Crystal, Method, Remark, Result
Sb (single atom) / free-standing 1L h-BN with one V_N, HSE06+rVV10 on r2SCAN+rVV10 geometries, not checked against measurements, "through-layer migration barrier for an atom landing on the upper face, relative to its landing site 6.44 eV; E_b(bottom→top) through the sheet, referenced to the landing site 6.45 eV"
"single Au atom on suspended monolayer h-BN with a B monovacancy, 6% biaxial tension applied", HSE06+rVV10 on r2SCAN+rVV10 geometries, not checked against measurements; assumes that the spin changes freely; leaving the opening costs more, trans-sheet penetration energy barrier measured from the as-landed position 0.41 eV
isolated Rh atom on suspended graphene with a 555-777 reconstructed double vacancy, r2SCAN+rVV10, not checked against measurements, trans-sheet penetration energy barrier measured from the as-landed position 3.34 eV
one Co atom on free-standing monolayer 1H-WS2 with O in place of one S of the upper face, RPBE on r2SCAN+rVV10 geometries, not checked against measurements, "through-layer migration barrier for an atom landing on the upper face, relative to its landing site 3.68 eV; E_b(bottom→top) through the sheet, referenced to the landing site 4.04 eV"